DFT results

amorphous Si3N4 with 4.3 NH2 and 4.3 NH per nm², reaction Si(nBu)(OH)3 → C4H11O3Si* + H* (by O-H scission, opening one of the surface's Si-N bonds; Si(nBu)(OH)3 = butyltrihydroxysilane), 1.16 nm² cell, gas at 10 Pa | transition-state theory on HSE06-D3(BJ)//r2SCAN+rVV10 (remark: r2SCAN+rVV10 missed its lab check on sticking probabilities; crowded by its periodic images; its edge-sharing tetrahedra may be unusually reactive; one patch of a glass that a learned potential made; the slab has a lower form) | Arrhenius activation energy referenced to the adsorbed state at 250 °C: 1.03 eV | log10[k(250 °C)/s⁻¹] for the adsorbed precursor state reacting: 2.4 | log10 of the rate constant of the reverse reaction in s⁻¹ at 250 °C: -1.7 | log10 of the forward rate per site in s⁻¹ at 250 °C, ignoring the reverse reaction: 0.4
pristine TiN(100), reaction [C5H7O2]* + Ru(C6H6)(chd) → [C5H7O2]Ru(C6H6)* + chd (Ru(C6H6)(chd) = (benzene)(1,3-cyclohexadiene)ruthenium) at a full inhibitor layer of acetylacetone (enol) (bound by Hacac → C5H7O2* + ½ H2; 3.4 per nm²), 1.78 nm² slab cell, gas phase at 10 Pa | transition-state theory on rev-vdW-DF2//r2SCAN+rVV10 (remark: not checked against measurements; from a constrained structure, not a true saddle; its electronic state is in doubt; with estimated vibrations) | Arrhenius activation energy referenced to the adsorbed state at 250 °C: 5.47 eV | log10[k(250 °C)/s⁻¹] for the adsorbed precursor state reacting: -39.7
methylated amorphous SiO2 (a model of SiOCH), with 2.8 Si-CH3 and 1.4 OH per nm², reaction O-H* + Ru(EtCp)(NC4H4) → O-Ru(EtCp)* + pyrrole (Ru(EtCp)(NC4H4) = (ethylcyclopentadienyl)(pyrrolyl)ruthenium) at a full inhibitor layer of (dimethylamino)trimethylsilane (bound by SiMe3(NMe2) + H* → SiC3H9* + C2H7N; 0.7 per nm²), 1.45 nm² cell, gas at 10 Pa | transition-state theory on ωB97M-V//r2SCAN+rVV10 (remark: not checked against measurements; from a constrained structure, not a true saddle; one patch of a glass that a learned potential made; the slab may have a lower form; the true top may be higher; with estimated vibrations) | Arrhenius activation energy referenced to the adsorbed state at 250 °C: 1.11 eV | log10[k(250 °C)/s⁻¹] for the adsorbed precursor state reacting: 1.1 | log10 of the reactive uptake coefficient at 250 °C: -15.3
amorphous HfO₂ with 6.7 OH/nm², reaction O-H* + HfCpCl3 → O-Hf(C5H5)Cl2* + HCl (HfCpCl3 = trichloro(cyclopentadienyl)hafnium) at a full inhibitor layer of (dimethylamino)trimethylsilane (bound by SiMe3(NMe2) + H* → SiC3H9* + C2H7N; 2.5 per nm²), less one molecule per cell,, 1.19 nm² slab cell, gas phase at 10 Pa | transition-state theory on ωB97M-V//r2SCAN+rVV10 (remark: not checked against measurements; one patch of a glass that a learned potential made; with estimated vibrations) | Arrhenius activation energy referenced to the adsorbed state at 250 °C: 1.47 eV | log10[k(250 °C)/s⁻¹] for the adsorbed precursor state reacting: -0.1 | log10 of the rate constant of the reverse reaction in s⁻¹ at 250 °C: 10.2 | log10 of the reactive uptake coefficient at 250 °C: -5.0